Calculations on the (001) surface of Cr2AgS4 in C2/m (15.8 Å film) with PBEsol yield a density of states within about 0.2 eV of the Fermi level of 0.393 states/eV per atom, a spin polarisation near the Fermi level of 70.81 % and a largest spin moment on one atom of 2.604 μB.
Calculations on orthorhombic CoSn4 in Ccce with LDA yield a density of states within about 0.2 eV of the Fermi level of 0.439 states/eV per atom.
Calculations on tetragonal CrMn2Ni in P4/mmm with r2SCAN (remark: doubtful) yield a density of states within about 0.2 eV of the Fermi level of 0.679 states/eV per atom, a mean Fermi velocity of 2.848 10⁵ m/s, a spin polarisation near the Fermi level of -3.35 % and a largest spin moment on one atom of 3.293 μB.
Calculations on the (010) facet of orthorhombic TaCo in Cmcm (4.1 Å film) with r2SCAN yield a density of states within about 0.2 eV of the Fermi level of 1.341 states/eV per atom.